With r2SCAN, we obtain for PtTiO4 (Cmmm) a formation enthalpy of -1.96 eV/atom.
With HSE06, we obtain for tetragonal Zn2TiGeN4 (I-4, no. 82) a calculated band gap of 3.99 eV.
Calculations on rhombohedral Zn(OH)2·H2O (R3, no. 146) with r2SCAN yield a formation enthalpy of -1.15 eV/atom.
Calculations on monoclinic CdBi4 (P2_1/c, no. 14) with r2SCAN yield a magnetization M of 0.00 Bohr magnetons per atom.
With r2SCAN+rVV10, we obtain for tetragonal B2AsP (P-4m2, no. 115) (temperature: 300) a maximum directional lattice thermal conductivity at 300 K from the Boltzmann transport equation with r2SCAN of 445.92 W/(m·K), a r2SCAN-BTE orientationally averaged lattice thermal conductivity at 300 K in the isotopically pure limit of 439.90 W/(m·K), a 4-phonon to total scattering rate ratio for heat-carrying modes (phonon BTE, r2SCAN, 300 K) of 4.4 %, a mean free path above which phonons carry half of the heat at 300 K (Boltzmann transport, r²SCAN) of 720.3 nm, a lattice contribution to the thermal conductivity along a at 300 K (Boltzmann transport, r2SCAN functional) of 445.92 W/(m·K) and a b-axis lattice thermal conductivity at 300 K from the Boltzmann transport equation with r2SCAN of 445.92 W/(m·K).
Calculations on K3WN3 (C2/m) with HSE06 yield a calculated direct band gap of 2.24 eV.
Calculations on monoclinic Cs2Ag2Cu2TaVTe8 (P2, no. 3) with Boltzmann equation in r2SCAN+rVV10 yield a proportion of κL due to wave-like phonon tunnelling at 300 K (Boltzmann equation, r2SCAN) of 11.00 %, a κL anisotropy (max/min) at 300 K from the r²SCAN phonon BTE of 2.83, a r2SCAN BTE phonon thermal conductivity κph in the direction of poorest heat conduction at 300 K of 0.32 W/(m·K), a mean fractional phonon linewidth at T = 300 K from r²SCAN Boltzmann transport calculations of 2.60 % and an isotropically averaged lattice contribution to the thermal conductivity at 300 K (vdW-corrected r2SCAN) of 0.67 W/(m·K).
With HSE06, we obtain for tetragonal Sr3In2O6 (I4/mmm, no. 139) a formation enthalpy of -2.21 eV/atom.
With r2SCAN+rVV10, we obtain for Al2TeSe4 (I4/m) a modulus of rigidity (G) of 25 GPa and an elastic modulus (E) of 57 GPa.
As measured, Cr2O3 (eskolaite, R-3c) has a bulk modulus of 238 GPa (isothermal). Calculations on monoclinic Cr2O3 (C2/m, no. 12) with r2SCAN+U yield a B0 of 152 GPa.
With r2SCAN, we obtain for tetragonal TiMoRe2 (P4/mmm, no. 123) a modulus of rigidity (G) of 144 GPa and an elastic modulus (E) of 370 GPa.
With r2SCAN+rVV10, we obtain for monoclinic CuMg2Se6 (P2_1/c, no. 14) a width of the transparency window above the lowest plasmon of 0.00 eV, a bandwidth of hyperbolic dispersion of 0.00 eV, a chroma of 2, a lightness in CIE L*a*b* colour space of 57, a CIE a* of 0.00 and a yellowness (b*) of 2.
Calculations on Zr7TiNb8O24N8 (P1) with HSE06 (remark: without LO-TO splitting) yield a top zone-centre optical mode of 833 cm^-1.
With a photodiode's simulation (drift-diffusion, with HSE06's gap and AMSET on r2SCAN's bands), we obtain for Li2CuSb (F-43m) (wavelength: 650, thickness: 1000, diameter: 30, bias: 2, gap: HSE06, bands: semilocal) a photodiode 3 dB bandwidth of 17.13 GHz, a quantum efficiency under 650 nm illumination of 100 %, a product of 3 dB bandwidth and QE of 17.13 GHz and a J_sat of 2161.9 A/cm².
With r2SCAN+rVV10, we obtain for tetragonal ordered Hg0.75Cd0.25S (I-42m, no. 121) a cell volume per atom of 25.4 A^3/atom.
With r2SCAN+rVV10, we obtain for trigonal BaPr3Cu4 (P3m1, no. 156) a formation enthalpy of -0.06 eV/atom.
Calculations on V2P2O7 (C2/c) with r2SCAN+U yield a cell volume per atom of 11.2 A^3/atom.
With r2SCAN+rVV10, we obtain for hexagonal InPb2Bi (10-13) (P-6m2, no. 187) (remark: perhaps lowered by a distortion) a surface formation energy of 0.42 J/m^2.
Calculations on Mg5HfTa2N8 (P-1) with HSEsol yield a calculated direct band gap of 2.44 eV, a density of 7.77 g/cm3 and an energy above the lowest-energy combination of other phases of 12 meV per atom.
Calculations on Sr2AlOsF12 (P-3) with the spin-polarised Bethe-Salpeter equation (on G0W0's levels from HSE06) yield an Edd (lowest exciton, BSE) of 4.16 eV.
Calculations on monoclinic Ag2MgGeS4 (Pc, no. 7) with r2SCAN yield a density of 4.08 g/cm3, an energy above the lowest-energy combination of other phases of 0 meV per atom and a cohesive energy Ec of 3.55 eV/atom.
Calculations on trigonal HfTa10Nb3C7 (P3, no. 143) with r2SCAN, intrinsic part, bands filled at 300 K yield a r2SCAN SHC of -1163 ħ/e S/cm and a σSH (r2SCAN, spin ∥ spin current) of 93 ħ/e S/cm.
With Boltzmann equation in r2SCAN, we obtain for monoclinic Ag2SiTe3 (Cc, no. 9) (temperature: 300) a mean fractional phonon linewidth at T = 300 K from r²SCAN Boltzmann transport calculations of 8.79 %.
Calculations on tetragonal ordered CuIn1.5Al0.5 (P4/mmm, no. 123) with r2SCAN yield a magnetization M of 0.00 Bohr magnetons per atom.